Calculated properties

Q: What does r2SCAN+rVV10 give for ZrO2:Al (12.5 cat%) in the monoclinic P21/c phase with compensating V_O on 3.12% of sites (ε_xx = ε_yy = +2% referred to the polar phase's (001) plane, this phase's own lowest-energy orientation, one SQS realization, Zr28Al4O62)?
A: The average Bader charge of Al is 2.59 e, the average Bader charge of Zr is 2.67 e and the average Bader charge of O is -1.37 e.